First-principles data

[WC] ScAg2Zn (space group Cmcm): computed energy gap = 0.00 eV